Simulation summary

| Crystal | Symmetry | System | Theory | DOS near EF (about ±0.2 eV) [states/eV per atom] | Spin polarization near the Fermi level [%] | Largest single-site spin moment (m_max) [Bohr magnetons] |
|---|---|---|---|---|---|---|
| SrCaRu2O6 | I-42m | at 12 GPa | DFT (LDA) | 0.803 | -10.87 | 0.524 |